First-principles data

β-phase Si₃N₄ (0001) surface with areal densities of 6.0 NH₂/nm² and 6.0 NH/nm², band of the antisymmetric C-H stretch of CH3 bonded to O (4 modes per cell) at the reacting site after the step N-H* + Si(nPr)(OMe)3 → N-Si(nPr)(OMe)2* + MeOH, 1.5 nm² cell / r2SCAN+rVV10 (remark: not checked against measurements; the product may have lower forms) / IR band intensity per simulation cell (electric field along the surface normal): 18 km/mol
TaSi2 [P6222], C40 structure, in shear on (0001) along [-12-10], other stresses relaxed / r²SCAN / elastic strain energy per atom at a shear strain of 24.5%: 295.0 meV atom⁻¹
rock salt GaN with Zn on 12.5% of the cation sites and Sn on 12.5% of the cation sites, stress-free, one quasi-random Ga36Zn6Sn6N48 cell / r2SCAN+rVV10 / mean qB(Ga): 1.74 e / mean qB(Sn): 2.24 e / mean qB(Zn): 1.21 e / mean qB(N): -1.74 e
isolated slab with 5 metal-atom layers built from bulk Fm-3m HfO₂ in the (111) orientation, with 2 H2O taken up on each face per 44 Å² cell / r2SCAN+rVV10 (remark: not checked against measurements; the film left that phase as it relaxed, and what it became depends on the search; sensitive to the arrangement of H) / ECN of cation layer 1 from the higher-vacuum-level face: 6.3 / ECN of cation layer 2 from the higher-vacuum-level face: 6.4 / ECN of cation layer 3 from the higher-vacuum-level face: 6.4 / ECN of cation layer 4 from the higher-vacuum-level face: 6.2 / ECN of cation layer 5 from the higher-vacuum-level face: 6.0
amorphous In-Ga-Zn-O (In:Ga:Zn = 3:2:1), In atom (bonded to 5 O and 1 H; to 6 O without the defect; 1.91 Å from the defect) at an O vacancy with one H 6.8 Å away (charge +1; as H on metal; the missing O was bonded to 2 In, 1 Ga and 1 Zn; the metals nearest to the vacant site are Zn at 1.9 Å, In at 1.9 Å, Ga at 2.3 Å, In at 2.5 Å and In at 3.4 Å) / r²SCAN (remark: such values missed their lab check, which had only other elements; a learned potential made the glass; includes a lasting rearrangement of the glass) / ¹¹⁵In quadrupole coupling C_Q (eQV_zz/h): -122 MHz / electric-field-gradient (EFG) asymmetry η: 0.54
hydroxylated (111) surface of bixbyite Y₂O₃ with a bridging OH density of 3.1 nm⁻², band of the bend of OH bonded to three Y (the higher in wavenumber of 2 such; 2 modes per cell) at the reacting site before the step O-H* + MoO2Cl2 → O-MoO2Cl* + HCl, 1.9 nm² cell / rev-vdW-DF2 (remark: not checked against measurements) / IR band intensity per simulation cell (electric field along the surface normal): 5.1 km/mol
amorphous In-Ga-Zn-O (In:Ga:Zn = 2:1:1), Zn atom (bonded to 4 O; 3.56 Å from the defect) at an O vacancy holding one H (charge +1; as H on metal; the missing O was bonded to 1 In and 2 Ga; nearest metals Ga at 1.7 Å, Ga at 2.2 Å, In at 2.3 Å, In at 3.0 Å and Zn at 3.4 Å) / r²SCAN (remark: such values missed their lab check; a learned potential made the glass) / C_Q(⁶⁷Zn): -29.0 MHz / electric-field-gradient (EFG) asymmetry η: 0.34
tetragonal (P42/nmc) ZrO2 with Sc on 12.5% of the cation sites and Mo on 6.25% of the cation sites, stress-free, one quasi-random Zr26Sc4Mo2O64 cell / r2SCAN+rVV10 (remark: this method missed its lab check) / tr(ε^S)/3 (static, relative): 36.9 / minimum principal static dielectric constant (clamped, constant strain): 22.4 / intermediate principal low-frequency dielectric constant at constant strain, ionic plus electronic: 41.5 / maximum principal value of the clamped static dielectric tensor (constant strain): 46.7
the first transition state in the aqueous cleavage of the Zr-O bond of ZrF3-OSi(OH)3 (a cluster model of a silicate of Zr) by H3PO4, 3 further explicit waters, etchant at 1 mol/L, a path on which the metal first binds the new group; at this point: Zr-O forms / B3LYP-D4/C-PCM / Zr-O bond distance (bond to the leaving group): 2.027 Å / imaginary frequency magnitude: 65 cm-1 / zirconium–oxygen separation along the forming bond: 3.074 Å / angle of the bond being formed to the leaving-group bond: 80 deg
amorphous In-Zn oxide (In:Zn = 1:1), O atom (bonded to 1 In and 2 Zn; 3.43 Å from the defect) at an O vacancy (charge +2; the missing O was bonded to 1 In and 3 Zn; nearest metals In at 1.9 Å, Zn at 2.2 Å, Zn at 2.6 Å, Zn at 3.0 Å and Zn at 3.3 Å) / r²SCAN (remark: not checked against measurements; a learned potential made the glass; includes a lasting rearrangement of the glass; without the cell's charged background, about 0.2 eV higher per unit of positive charge; with the core hole its sign may differ) / O 1s BE shift (initial state only) vs. mean O BE of the defect-free film: -0.38 eV / O 1s binding energy shift without final-state effects, relative to the same atom in the absence of the defect: 0.09 eV
a-InZnO (In:Zn = 1:2), O atom (bonded to 1 In and 3 Zn; 3.33 Å from the defect) at an O vacancy (charge +2; the missing O was bonded to 2 In and 2 Zn; nearest metals Zn at 2.2 Å, In at 2.5 Å, Zn at 2.6 Å, In at 2.6 Å and Zn at 3.3 Å) / LAK on r2SCAN geometries (remark: such values missed their lab check; a learned potential made the glass) / ¹⁷O NMR quadrupolar coupling parameter C_Q: -1.99 MHz
(111) face of bare aluminum, ordered monolayer of the carboxylic acid C7H6O2 (R-COOH → RCOO* + ½ H2, R = phenyl) / BEEF-vdW on rev-vdW-DF2 geometries (remark: not checked against measurements; a thicker slab binds a little more weakly; a small difference, which magnifies errors) / incremental reaction energy per added molecule (3.63 → 4.15 nm⁻², negative if exothermic): -2.0 eV / incremental reaction energy per added molecule (4.15 → 4.84 nm⁻², negative if exothermic): -1.5 eV
B3-type ZnO:Y with cation-site occupancies of 4.17% Y and 2.08% compensating vacancies, stress-free, one quasi-random Zn45Y2O48 cell / GGA-PBEsol (remark: not checked against measurements) / total energy relative to the wurtzite structure: 18.6 meV per formula unit
hydroxylated α-Al2O3(0001), with 15.3 bridging OH per nm², C atom (in C4H13AlNO; bonded to 3 H and N; one of 2 alike) of the adsorbed product of the step O-AlH2(NEtMe2)* + H2O → O-AlH(OH)(NEtMe2)* + H2 (earlier: AlH3(NEtMe2) binds at O-H and loses H as H2), coverage 0.73 per nm² / r2SCAN ΔSCF on r2SCAN+rVV10 geometries (remark: not checked against measurements; the product may have lower forms) / core-level C 1s binding-energy shift (relative to C bonded to 3 H and N in gaseous AlH3(NEtMe2)): -2.19 eV / initial-state part of the C 1s shift (relative to C bonded to 3 H and N in gaseous AlH3(NEtMe2)): -1.30 eV / final-state (screening) part of the C 1s shift (relative to C bonded to 3 H and N in gaseous AlH3(NEtMe2)): -0.89 eV
CH₃CH₂OH* dissociating into CH₂CH₂OH* and H* on Mo (110) precovered with 1.1 methylbenzene per square nanometre, 1.75 nm² cell / optB88-vdW//rev-vdW-DF2 (remark: the same calculation in rev-vdW-DF2 missed its lab check on clean surfaces' barriers) / activation energy from the adsorbed reactant: 0.80 eV / reverse barrier height, Eb,rev, from products at infinite separation on the surface: 1.25 eV
RuCl₂(CO)₃* → RuCl(CO)₃* + Cl* on Ru(0001) already carrying 11.8 × 10¹⁴ Si adatoms/cm², 1.02 nm² cell / harmonic transition-state theory on RPBE//rev-vdW-DF2 (remark: the layer has a lower arrangement that the search missed; an earlier saddle may be higher; may be too fast, as any rise to the separated fragments isn't counted) / reactive sticking coefficient at 300 °C (log10): 0.0